First-principles data

[PET-MAD corrected by r²SCAN, by classical dynamics] NaTaN2 [R3], temperature: 1200: mean linear thermal expansion coefficient from 300 to 1200 K by molecular dynamics with a DFT-corrected potential = 12.2 10⁻⁶/K